Relaxed structures from a DFT study of these cases:
- an As vacancy with added F near the interface of Al2O3 on Ga-terminated GaAs(001)
- an As vacancy near the interface of Al2O3 on Ga-terminated GaAs(001)

They can include metastable forms and reference structures, such as a clean host or a free molecule. Learned potentials proposed many of the starting structures, and made any amorphous part.

A periodic cell (Al56As47FGa56H2O95, charge -1, net moment 1 μB), relaxed in r2SCAN:
257
Lattice="11.3358 0 0 0 11.3358 0 -0.0466 0.1965 31.2178" pbc="T T T"
Ga 8.661 8.705 0.163
Ga 2.563 8.827 0.231
Ga 8.16 2.751 0.26
O 1.728 4.092 0.255
Ga 5.79 5.509 0.33
Ga 0.126 11.262 0.31
Ga 5.266 0.478 0.492
Ga 2.863 2.912 0.987
As 9.817 4.293 1.372
As 1.263 7.153 1.464
As 7.071 7.266 1.477
As 4.105 10.056 1.69
As 9.9 10.06 1.732
As 1.343 1.331 1.903
As 6.97 1.459 1.868
As 4.373 4.443 1.955
Ga 8.47 5.739 2.913
Ga 11.228 2.966 2.979
Ga 2.701 5.848 3.032
Ga 11.307 8.535 3.046
Ga 5.62 8.609 2.988
Ga 8.457 0.043 3.188
Ga 5.712 2.966 3.328
Ga 2.795 11.346 3.288
As 1.342 4.344 4.428
As 9.867 7.12 4.43
As 4.184 7.228 4.439
As 9.861 1.557 4.485
As 7.014 9.952 4.51
As 4.218 1.502 4.599
As 7.153 4.43 4.556
As 1.341 9.919 4.571
Ga 11.275 0.096 5.897
Ga 2.756 2.946 5.923
Ga 11.293 5.744 5.89
Ga 5.613 5.809 5.879
Ga 8.464 8.534 5.895
Ga 5.647 0.07 5.97
Ga 8.498 2.943 5.961
Ga 2.817 8.573 5.961
As 1.357 1.496 7.323
As 7.071 1.509 7.338
As 4.216 4.368 7.289
As 1.393 7.143 7.323
As 7.035 7.17 7.337
As 9.878 9.987 7.292
As 9.914 4.337 7.351
As 4.223 9.995 7.363
Ga 8.489 0.068 8.738
Ga 5.627 2.942 8.722
Ga 8.459 5.732 8.743
Ga -0.006 8.595 8.728
Ga 2.782 0.076 8.751
Ga 11.297 2.905 8.772
Ga 2.823 5.758 8.752
Ga 5.654 8.599 8.786
As 4.207 1.515 10.107
As 1.41 4.324 10.132
As 9.917 7.148 10.101
As 9.889 1.471 10.177
As 7.051 4.321 10.163
As 4.22 7.183 10.182
As 1.389 9.995 10.189
As 7.096 10.011 10.162
Ga 5.644 0.128 11.522
Ga -0.001 5.744 11.535
Ga 8.552 8.559 11.541
Ga 11.308 0.077 11.633
Ga 2.786 2.894 11.552
Ga 8.429 2.852 11.597
Ga 5.665 5.781 11.586
Ga 2.832 8.6 11.651
As 4.191 4.327 12.914
As 9.952 4.266 12.907
As 7.03 1.443 13.038
As 1.404 1.517 13.034
As 1.366 7.129 13.021
As 7.095 7.229 12.954
As 4.338 10.028 12.969
As 9.877 9.993 13.018
Ga 8.55 5.738 14.199
Ga 5.567 2.929 14.341
Ga 2.952 0.129 14.352
Ga 2.813 5.678 14.403
Ga 0.048 8.677 14.424
Ga 11.241 2.875 14.482
Ga 6.098 9.001 14.503
Ga 8.067 10.948 14.518
As 4.369 7.199 15.493
As 7.096 4.388 15.558
As 9.787 1.268 15.715
As 9.906 7.084 15.777
As 1.685 9.967 15.761
As 4.168 1.625 15.932
As 1.359 4.326 15.93
Ga 8.294 2.792 16.872
Ga 5.664 5.783 16.933
Ga 0.233 0.147 16.964
Ga 3.015 8.215 17.168
F 6.842 10.359 17.241
Ga 5.75 0.442 17.336
Ga 0.232 6.052 17.346
Ga 2.387 2.748 17.563
Ga 8.405 7.489 17.576
O 6.944 1.83 17.898
H 4.944 4.82 17.93
O 6.642 7.141 17.943
O 1.253 7.646 17.855
O 1.286 1.284 18.173
O 8.705 3.694 18.428
O 11.236 10.4 18.446
O 4.251 8.428 18.593
O 4.595 11.279 18.739
O 11.272 5.092 18.91
O 2.818 3.88 19.011
O 9.497 7.615 18.981
Al 0.721 8.918 18.992
Al 7.493 2.464 19.491
Al 5.775 7.649 19.523
O 2.111 10.004 19.479
Al 1.03 0.135 19.593
Al 9.992 3.916 19.666
Al 3.872 9.759 19.756
O 6.336 3.808 20.07
Al 4.345 4.049 20.101
Al 1.353 4.754 20.113
Al 5.144 0.769 20.158
O 4.855 6.06 20.189
O 6.861 0.75 20.305
O 0.281 3.178 20.345
O 1.822 6.61 20.31
O 9.054 2.366 20.355
O 7.255 6.939 20.448
O 6.023 9.323 20.438
Al 8.857 7.636 20.599
O 0.056 8.615 20.628
O 4.329 2.239 20.751
Al 7.175 5.223 20.81
O 10.842 11.344 20.759
O 8.999 4.958 20.862
O 1.803 0.982 21.035
Al 3.421 6.694 21.035
O 3.794 8.439 21.126
O 8.729 9.354 21.064
Al 7.314 10.487 21.165
O 4.203 11.003 21.229
O 3.033 4.665 21.286
Al 9.681 1.166 21.365
Al 0.513 7.061 21.449
Al 10.397 9.81 21.523
Al 0.843 2.289 21.71
O 0.276 5.267 21.682
Al 3.337 1.206 21.854
O 9.89 7.146 22.07
O 8.523 0.244 22.211
Al 4.972 9.307 22.201
Al 9.953 5.262 22.407
O 6.705 5.213 22.529
O 10.719 1.873 22.64
O 6.442 10.334 22.828
O 2.114 2.788 22.862
O 3.504 6.564 22.917
O 5.983 7.888 23.026
Al 2.924 4.522 23.052
O 1.016 7.662 23.059
O 6.636 2.124 23.255
O 8.981 3.869 23.32
Al 5.347 6.206 23.325
O 10.724 9.714 23.284
O 3.942 0.875 23.486
Al 7.192 3.807 23.505
O 4.576 4.384 23.632
O 3.681 9.418 23.592
Al 7.616 0.351 23.736
Al 10.611 7.63 23.833
Al 2.612 7.932 23.805
Al 9.801 2.478 24.024
O 10.591 5.83 24.043
Al 7.084 8.885 24.064
O 1.452 0.706 24.286
Al 5.303 1.641 24.277
Al 0.336 10.682 24.445
Al 3.04 10.903 24.465
Al 1.503 2.591 24.635
O 1.974 4.481 24.588
O 8.203 10.202 24.565
O 8.741 7.822 24.676
O 8.718 1.401 24.834
O 11.121 3.094 24.985
O 1.717 9.703 25.014
O 5.267 6.296 25.08
O 6.38 0.508 25.203
O 6.784 4.221 25.155
Al 4.973 4.467 25.411
Al 10.857 4.82 25.413
O 4.657 2.659 25.533
O 2.303 7.206 25.495
Al 9.434 9.397 25.501
O 10.979 8.183 25.578
O 6.075 8.969 25.614
O 10.57 10.789 25.809
Al 2.219 5.488 26.046
O 3.946 11.396 25.952
Al 1.294 8.483 26.237
O 9.367 5.136 26.336
Al 5.831 7.347 26.336
Al 7.761 1.158 26.412
O 2.006 2.32 26.386
Al 5.616 10.535 26.368
Al 8.939 7.107 26.496
Al 3.679 1.735 26.611
Al 7.58 4.579 26.707
O 3.73 4.877 26.658
O 0.597 5.255 26.764
O 7.315 6.513 26.81
O 7.902 2.791 27.035
O 8.838 8.92 27.096
Al 10.518 11.097 27.538
O 4.596 7.242 27.586
O 6.661 11.499 27.604
O 9.055 0.692 27.793
Al 0.842 2.307 27.783
O 6.032 4.534 27.798
O 2.067 9.029 27.754
O 4.81 9.846 27.85
O 0.68 0.561 28.012
O 10.656 3.168 27.995
O 9.919 6.927 27.994
Al 10.381 5.187 28.104
O 4.335 1.688 28.223
Al 4.494 5.549 28.268
Al 8.995 2.66 28.425
Al 3.724 8.545 28.386
O 10.988 9.704 28.49
O 8.612 4.52 28.75
Al 9.633 8.559 28.761
Al 4.811 11.32 28.776
Al 1.402 10.361 28.912
O 1.844 2.845 29.127
O 3.015 5.396 29.12
Al 7.678 11.461 29.212
Al 6.936 4.863 29.29
O 3.001 11.302 29.291
Al 3.123 1.728 29.542
O 0.085 5.354 29.583
O 5.672 6.041 29.732
O 8.412 9.849 29.707
Al 1.698 4.585 29.799
O 8.27 1.851 29.87
O 3.504 8.485 30.064
O 5.999 11.454 30.079
H 10.772 0.965 30.39
O 9.779 7.736 30.463
O 1.155 10.139 30.692
O 6.89 4.223 30.92
O 3.943 1.982 31.053
Ga 10.849 6.272 31.142

A periodic cell (Al56As47FGa56H2O95, charge -2), relaxed in r2SCAN:
257
Lattice="11.3358 0 0 0 11.3358 0 -0.0466 0.1965 31.2178" pbc="T T T"
O 1.729 4.092 0.243
Ga 8.66 8.707 0.16
Ga 2.56 8.83 0.226
Ga 8.159 2.753 0.258
Ga 5.79 5.509 0.328
Ga 0.125 11.265 0.308
Ga 5.263 0.48 0.489
Ga 2.862 2.914 0.984
As 9.816 4.294 1.368
As 1.262 7.155 1.459
As 7.07 7.265 1.472
As 4.101 10.057 1.684
As 9.9 10.061 1.727
As 1.343 1.332 1.901
As 6.968 1.46 1.862
As 4.373 4.443 1.953
Ga 8.47 5.739 2.918
Ga 11.227 2.965 2.984
Ga 2.7 5.849 3.036
Ga 11.307 8.535 3.049
Ga 5.618 8.609 2.988
Ga 8.456 0.044 3.188
Ga 5.71 2.965 3.331
Ga 2.794 11.346 3.291
As 1.341 4.344 4.426
As 9.867 7.119 4.429
As 4.182 7.228 4.438
As 9.859 1.558 4.485
As 7.012 9.952 4.502
As 4.218 1.5 4.6
As 7.152 4.428 4.558
As 1.341 9.918 4.572
Ga 11.273 0.095 5.906
Ga 2.755 2.945 5.929
Ga 11.293 5.742 5.899
Ga 5.612 5.808 5.889
Ga 8.461 8.537 5.896
Ga 5.648 0.066 5.976
Ga 8.498 2.942 5.972
Ga 2.816 8.572 5.971
As 1.359 1.495 7.326
As 7.072 1.502 7.342
As 4.214 4.363 7.294
As 1.389 7.141 7.33
As 7.033 7.176 7.335
As 9.873 9.986 7.294
As 9.914 4.34 7.357
As 4.225 9.992 7.367
Ga 5.628 2.935 8.735
Ga -0.012 8.596 8.743
Ga 2.781 0.07 8.764
Ga 8.488 0.063 8.756
Ga 11.296 2.9 8.784
Ga 8.456 5.74 8.753
Ga 2.825 5.758 8.766
Ga 5.655 8.598 8.803
As 4.218 1.496 10.118
As 1.409 4.32 10.138
As 9.902 7.161 10.119
As 9.892 1.467 10.187
As 7.049 4.326 10.159
As 4.222 7.18 10.194
As 1.387 9.992 10.194
As 7.096 10.006 10.179
Ga -0.008 5.747 11.539
Ga 5.648 0.112 11.567
Ga 8.414 2.849 11.598
Ga 2.794 2.88 11.553
Ga 5.681 5.787 11.607
Ga 8.54 8.564 11.596
Ga 2.845 8.616 11.668
Ga 11.296 11.391 11.657
As 4.191 4.317 12.914
As 9.951 4.262 12.904
As 1.411 1.51 13.036
As 1.369 7.125 13.017
As 7.057 7.251 13.003
As 4.371 9.981 13.013
As 7.064 1.428 13.051
As 9.844 10.027 13.07
Ga 8.535 5.74 14.181
Ga 2.971 0.109 14.34
Ga 5.583 2.905 14.321
Ga 2.78 5.635 14.405
Ga 0.043 8.683 14.408
Ga 11.264 2.891 14.483
Ga 8.059 10.98 14.723
Ga 6.067 8.961 14.759
As 4.312 7.109 15.515
As 7.1 4.372 15.552
As 9.847 1.312 15.714
As 9.901 7.085 15.764
As 1.692 9.956 15.758
As 4.22 1.574 15.937
As 1.359 4.312 15.935
Ga 8.318 2.792 16.864
Ga 5.656 5.732 16.946
Ga 0.262 0.163 16.954
Ga 2.997 8.183 17.164
Ga 5.841 0.354 17.33
Ga 0.217 6.051 17.335
Ga 2.418 2.732 17.547
Ga 8.375 7.54 17.538
F 6.951 10.282 17.544
O 6.975 1.806 17.892
O 6.632 7.112 17.942
O 1.232 7.644 17.863
H 4.998 4.744 17.978
O 1.319 1.282 18.182
O 8.698 3.698 18.434
O 11.237 10.421 18.443
O 4.245 8.414 18.592
O 4.607 11.255 18.718
O 11.264 5.097 18.912
O 2.811 3.885 19.003
O 9.468 7.649 18.954
Al 0.708 8.931 18.977
Al 7.503 2.467 19.477
Al 5.776 7.645 19.504
O 2.106 10.002 19.482
Al 1.036 0.137 19.588
Al 9.992 3.919 19.66
Al 3.869 9.755 19.737
Al 5.146 0.766 20.123
O 6.345 3.803 20.076
Al 4.35 4.057 20.071
Al 1.357 4.749 20.094
O 4.859 6.063 20.184
O 6.859 0.75 20.307
O 0.282 3.178 20.343
O 1.824 6.604 20.303
O 9.058 2.368 20.357
O 7.254 6.941 20.448
O 6.017 9.313 20.449
Al 8.853 7.646 20.577
O 0.049 8.612 20.616
O 4.327 2.235 20.72
Al 7.178 5.225 20.802
O 10.847 11.343 20.764
O 9 4.96 20.861
O 1.803 0.98 21.042
Al 3.422 6.694 21.023
O 3.778 8.441 21.127
O 8.725 9.358 21.065
Al 7.31 10.49 21.152
O 4.209 11.004 21.213
O 3.044 4.665 21.278
Al 9.683 1.166 21.361
Al 0.514 7.059 21.433
Al 10.395 9.808 21.514
Al 0.846 2.292 21.708
O 0.279 5.268 21.682
Al 3.352 1.198 21.828
O 9.889 7.151 22.058
O 8.523 0.248 22.209
Al 4.973 9.309 22.181
Al 9.955 5.269 22.398
O 6.705 5.219 22.525
O 10.72 1.874 22.64
O 6.441 10.338 22.825
O 2.104 2.804 22.862
O 3.503 6.564 22.91
Al 2.921 4.528 23.04
O 1.016 7.669 23.046
O 5.978 7.892 23.024
O 6.636 2.131 23.251
O 8.981 3.876 23.32
Al 5.346 6.209 23.315
O 10.719 9.713 23.28
O 3.939 0.885 23.472
Al 7.193 3.813 23.498
O 4.572 4.386 23.628
O 3.681 9.427 23.583
Al 7.612 0.357 23.727
Al 10.612 7.639 23.817
Al 2.615 7.938 23.786
Al 9.8 2.483 24.018
O 10.588 5.841 24.037
Al 7.077 8.896 24.052
O 1.449 0.714 24.282
Al 5.299 1.651 24.266
Al 0.333 10.69 24.434
Al 3.037 10.911 24.45
Al 1.5 2.601 24.625
O 1.971 4.493 24.583
O 8.197 10.211 24.565
O 8.737 7.83 24.668
O 8.715 1.407 24.828
O 11.118 3.101 24.983
O 1.713 9.713 25.003
O 5.266 6.3 25.073
O 6.374 0.516 25.195
O 6.782 4.226 25.15
Al 4.971 4.472 25.403
Al 10.858 4.828 25.403
O 4.655 2.664 25.528
O 2.305 7.215 25.483
Al 9.433 9.402 25.489
O 10.977 8.187 25.568
O 6.072 8.975 25.608
O 10.569 10.794 25.799
O 3.941 11.402 25.94
Al 2.218 5.498 26.037
Al 1.293 8.491 26.221
O 9.367 5.141 26.329
Al 5.83 7.353 26.326
Al 7.758 1.163 26.402
O 2.004 2.327 26.378
Al 5.612 10.543 26.357
Al 8.939 7.114 26.485
Al 3.675 1.739 26.602
Al 7.579 4.584 26.701
O 3.729 4.885 26.651
O 0.596 5.263 26.757
O 7.315 6.52 26.802
O 7.898 2.794 27.029
O 8.839 8.927 27.088
Al 10.515 11.1 27.529
O 4.597 7.249 27.579
O 6.659 11.504 27.595
O 2.063 9.036 27.741
O 9.053 0.697 27.783
Al 0.839 2.312 27.773
O 6.029 4.54 27.79
O 4.805 9.853 27.84
O 0.677 0.566 28.002
O 10.652 3.172 27.988
O 9.916 6.933 27.985
Al 10.379 5.193 28.095
O 4.331 1.692 28.214
Al 4.491 5.556 28.261
Al 8.991 2.664 28.417
Al 3.72 8.552 28.375
O 10.985 9.71 28.483
O 8.608 4.526 28.739
Al 9.629 8.564 28.755
Al 4.807 11.326 28.769
Al 1.399 10.365 28.905
O 1.842 2.851 29.115
O 3.009 5.405 29.109
Al 7.675 11.465 29.204
Al 6.932 4.866 29.283
O 2.996 11.308 29.28
Al 3.119 1.734 29.535
O 0.082 5.358 29.575
O 5.666 6.041 29.727
O 8.409 9.852 29.699
Al 1.695 4.59 29.79
O 8.267 1.854 29.861
O 3.496 8.492 30.051
O 5.995 11.457 30.07
H 10.774 0.967 30.384
O 9.776 7.739 30.454
O 1.154 10.142 30.684
O 6.888 4.223 30.911
O 3.941 1.985 31.044
Ga 10.847 6.275 31.14

A periodic cell (Al56As47FGa56H2O95), relaxed in r2SCAN:
257
Lattice="11.3358 0 0 0 11.3358 0 -0.0466 0.1965 31.2178" pbc="T T T"
O 1.72 4.103 0.246
Ga 8.642 8.707 0.159
Ga 2.561 8.832 0.232
Ga 8.144 2.748 0.266
Ga 5.771 5.512 0.328
Ga 0.108 11.265 0.312
Ga 5.247 0.48 0.481
Ga 2.841 2.911 0.977
As 9.787 4.305 1.388
As 1.234 7.169 1.477
As 7.032 7.281 1.488
As 4.075 10.072 1.707
As 9.861 10.075 1.741
As 1.304 1.351 1.912
As 6.931 1.472 1.879
As 4.336 4.456 1.958
Ga 8.423 5.753 2.918
Ga 11.184 2.978 2.996
Ga 2.656 5.854 3.043
Ga 5.572 8.617 3.008
Ga 11.257 8.547 3.053
Ga 8.408 0.056 3.204
Ga 2.744 0.024 3.296
Ga 5.662 2.978 3.335
As 9.801 1.58 4.515
As 1.28 4.366 4.459
As 9.803 7.142 4.45
As 4.116 7.245 4.471
As 6.946 9.976 4.541
As 4.153 1.524 4.617
As 7.09 4.451 4.573
As 1.276 9.941 4.587
Ga 11.206 0.112 5.919
Ga 2.68 2.958 5.945
Ga 5.54 5.817 5.899
Ga 11.212 5.762 5.914
Ga 8.39 8.552 5.913
Ga 5.559 0.089 5.997
Ga 8.424 2.972 5.984
Ga 2.728 8.591 5.985
As 4.129 4.383 7.323
As 9.791 10.015 7.323
As 1.27 1.52 7.366
As 6.983 1.539 7.365
As 9.819 4.375 7.401
As 1.284 7.176 7.365
As 6.945 7.195 7.365
As 4.109 10.03 7.405
Ga 2.664 0.101 8.818
Ga 8.401 0.106 8.759
Ga 5.522 2.945 8.753
Ga 11.194 2.922 8.806
Ga 2.713 5.773 8.764
Ga 8.36 5.783 8.791
Ga 5.542 8.619 8.795
Ga 11.201 8.616 8.775
As 4.118 1.522 10.181
As 9.776 1.498 10.235
As 6.943 4.344 10.192
As 1.295 4.354 10.16
As 4.093 7.219 10.198
As 9.768 7.221 10.205
As 6.986 10.042 10.172
As 1.208 10.042 10.267
Ga 5.599 0.136 11.574
Ga 2.666 2.92 11.573
Ga 8.321 2.892 11.637
Ga 5.508 5.77 11.57
Ga 11.222 5.784 11.557
Ga 2.644 8.605 11.644
Ga 8.4 8.693 11.643
Ga 11.098 0.092 11.775
As 9.832 4.325 12.934
As 4.04 4.384 12.944
As 6.967 7.212 12.976
As 4.143 10.089 12.98
As 1.305 1.53 13.059
As 6.897 1.518 13.101
As 1.212 7.179 13.065
As 9.591 10.084 13.276
Ga 5.173 8.286 14.197
Ga 8.443 5.761 14.287
Ga 5.378 2.971 14.376
Ga 11.2 2.959 14.448
Ga 2.65 5.704 14.434
Ga 2.82 0.195 14.477
Ga 11.183 8.662 14.511
Ga 7.931 11.409 14.904
As 6.955 4.406 15.559
As 9.816 1.471 15.823
As 1.527 9.97 15.777
As 3.959 7.142 15.904
As 9.805 7.056 15.854
As 4.13 1.62 16.006
As 1.304 4.289 15.954
Ga 8.274 2.957 16.913
Ga 0.176 0.182 17.012
Ga 6.115 0.363 16.992
Ga 5.642 5.785 17.026
Ga 0.172 5.974 17.345
Ga 8.318 7.888 17.545
Ga 2.384 2.706 17.601
F 7.879 9.639 17.634
Ga 2.654 8.621 17.677
O 7.035 1.831 17.882
O 6.69 7.089 17.943
O 0.953 7.664 17.91
H 4.999 4.748 18.024
O 1.284 1.228 18.196
O 8.742 3.759 18.478
O 11.226 10.356 18.466
O 5.047 11.112 18.462
O 4.341 8.316 18.593
O 11.301 5.07 18.942
Al 11.174 8.653 18.876
O 2.828 3.902 18.968
O 9.587 7.799 18.981
O 2.433 10.012 19.154
Al 7.595 2.443 19.504
Al 5.855 7.57 19.52
Al 1.173 11.273 19.554
Al 10.079 3.881 19.698
Al 4.149 9.705 19.705
Al 5.313 0.767 19.859
Al 4.42 4.05 20.026
O 6.44 3.782 20.081
Al 1.429 4.734 20.134
O 4.945 6.035 20.2
O 6.99 0.751 20.279
O 9.184 2.317 20.305
O 1.912 6.589 20.289
O 0.385 3.156 20.375
O 7.375 6.887 20.404
O 6.114 9.256 20.408
O 4.411 2.192 20.491
Al 8.92 7.639 20.648
O 0.098 8.631 20.644
Al 7.286 5.178 20.821
O 10.952 11.295 20.784
O 9.1 4.918 20.893
O 1.924 0.87 21.001
Al 3.502 6.692 21.02
O 4.39 11.023 20.991
O 3.884 8.438 21.116
O 8.789 9.347 21.099
Al 7.375 10.491 21.155
O 3.124 4.623 21.254
Al 9.779 1.131 21.353
Al 0.627 7.07 21.438
Al 10.449 9.811 21.597
Al 3.532 1.116 21.659
Al 0.951 2.183 21.691
O 0.365 5.287 21.685
O 9.946 7.134 22.083
O 8.602 0.234 22.209
Al 5.084 9.225 22.209
Al 10.049 5.249 22.424
O 6.792 5.198 22.532
O 10.8 1.834 22.637
O 2.141 2.799 22.849
O 6.503 10.31 22.8
O 3.566 6.563 22.89
Al 2.97 4.488 23.02
O 1.085 7.676 23.049
O 6.077 7.849 23.023
O 6.699 2.111 23.242
O 4.027 0.839 23.343
O 9.055 3.851 23.334
Al 5.405 6.167 23.312
O 10.775 9.698 23.337
Al 7.263 3.789 23.515
O 3.76 9.411 23.549
O 4.633 4.382 23.594
Al 7.681 0.344 23.732
Al 10.688 7.619 23.844
Al 2.684 7.927 23.799
Al 9.872 2.449 24.014
O 10.665 5.824 24.057
Al 7.165 8.854 24.078
Al 5.341 1.611 24.229
O 1.527 0.699 24.27
Al 3.103 10.908 24.387
Al 0.41 10.683 24.472
Al 1.556 2.599 24.612
O 2.048 4.475 24.579
O 8.262 10.191 24.558
O 8.794 7.81 24.685
O 8.773 1.393 24.836
O 11.174 3.085 24.986
O 1.8 9.689 24.984
O 5.294 6.284 25.067
O 6.43 0.499 25.182
O 6.811 4.205 25.156
Al 4.996 4.45 25.382
Al 10.885 4.802 25.428
O 4.661 2.641 25.464
O 2.363 7.198 25.486
Al 9.504 9.394 25.497
O 11.044 8.185 25.58
O 6.118 8.957 25.602
O 10.634 10.79 25.826
O 4 11.405 25.876
Al 2.261 5.477 26.038
Al 1.361 8.482 26.221
O 9.394 5.132 26.345
Al 5.849 7.338 26.326
Al 5.649 10.53 26.344
Al 7.794 1.159 26.406
O 2.034 2.311 26.374
Al 8.96 7.107 26.502
Al 3.705 1.726 26.573
Al 7.598 4.574 26.71
O 3.773 4.859 26.653
O 0.639 5.243 26.763
O 7.336 6.51 26.805
O 7.928 2.788 27.039
O 8.882 8.926 27.089
O 4.617 7.242 27.582
Al 10.542 11.099 27.555
O 6.676 11.499 27.596
O 9.073 0.69 27.802
Al 0.865 2.314 27.767
O 6.062 4.532 27.811
O 2.087 9.036 27.752
O 4.816 9.851 27.82
O 0.702 0.57 28.025
O 10.674 3.17 27.997
O 9.934 6.927 28.002
Al 10.394 5.185 28.111
O 4.349 1.681 28.191
Al 4.518 5.544 28.261
Al 9.014 2.661 28.434
Al 3.744 8.547 28.384
O 11.005 9.714 28.52
O 8.634 4.519 28.77
Al 9.652 8.561 28.764
Al 4.83 11.321 28.755
Al 1.422 10.368 28.919
O 1.864 2.858 29.113
O 3.038 5.401 29.117
Al 7.687 11.463 29.207
Al 6.957 4.872 29.301
O 3.024 11.304 29.287
Al 3.139 1.734 29.516
O 0.096 5.364 29.588
O 5.688 6.052 29.734
O 8.41 9.847 29.706
Al 1.712 4.595 29.788
O 8.274 1.853 29.879
O 3.508 8.499 30.065
O 6 11.458 30.076
H 10.751 0.962 30.392
O 9.769 7.736 30.474
O 1.167 10.162 30.706
O 6.883 4.23 30.933
O 3.929 1.987 31.047
Ga 10.843 6.27 31.143
